DFT results

An In substitutional on Si (next to 9 Si, 4 Ti and 1 W) in Si8 Ti3 W1 [C222] (sublattice concentration 1/16) was studied in DFT (LDA), where its density of states within about 0.4 eV of the Fermi level equals 0.338 states/eV per atom.
Within mTASK, Al1 Ga2 Pt3 Zr3 [Amm2] is found to have a density of states within about 0.4 eV of the Fermi level of 0.271 states/eV per atom.
LaCuO3 [R-3c] was studied in HISS, where its density of states within about 0.4 eV of the Fermi level equals 0.169 states/eV per atom.
Co1 Ni3 Pt4 [I4/mmm] was studied in DFT (PBEsol), where its density of states within about 0.4 eV of the Fermi level equals 1.406 states/eV per atom, its spin polarisation near the Fermi level equals -43.24 %, its largest spin moment on one atom equals 1.904 μB, its magnetocrystalline anisotropy (positive for an easy axis) equals 0.618 meV/atom, its magnetocrystalline anisotropy per volume (positive for an easy axis) equals 7.688 MJ/m³ and its orbital moment of the most magnetic element equals 0.105 μB.
A P substitutional on Sn (site 5 of 5) in Ge3 Si4 Sn5 [Pm] (sublattice concentration 1/10) was studied in DFT (r2SCAN), where its density of states within about 0.4 eV of the Fermi level equals 0.169 states/eV per atom.
An In substitutional on Sn (6-fold site) in Ca1 Sn2 [R$\bar{3}$m] (25% In substitution) was studied in DFT (PBEsol), where its density of states within about 0.4 eV of the Fermi level equals 0.379 states/eV per atom.
As substituting for Se (site 3 of 3) in NbMo3S2Se6 [P-6m2] (1 in 18) was studied in r2SCAN+D3(BJ), where its density of states within about 0.4 eV of the Fermi level equals 0.319 states/eV per atom.
Within OFR2, a Sb substitutional on Ti in NiAs-type titanium(II) selenide (sublattice concentration 1/18) is found to have a density of states within about 0.4 eV of the Fermi level of 0.782 states/eV per atom.
Within r2SCAN+SOC, a Nb substitutional on Ta (site 3 of 5) in C8 Ta5 Ti3 [R3m] (6.67% Nb substitution) is found to have a density of states within about 0.4 eV of the Fermi level of 0.278 states/eV per atom.
Within HSE06+D3(BJ), Cr1 S6 Ta2 [P$\bar{3}$1m] is found to have a density of states within about 0.4 eV of the Fermi level of 0.228 states/eV per atom, a spin polarisation near the Fermi level of -67.03 % and a largest spin moment on one atom of 2.816 μB.
Within DFT (PBEsol), a Ba substitutional on Sr in In2 Pd1 Sn4 Sr2 [I4/mmm] (sublattice concentration 1/8) is found to have a density of states within about 0.4 eV of the Fermi level of 0.477 states/eV per atom.
Sb substituting for As (5-fold site) in HfZrGe2As2 [P4mm] (1 in 8) was studied in optB88-vdW, where its density of states within about 0.4 eV of the Fermi level equals 0.350 states/eV per atom.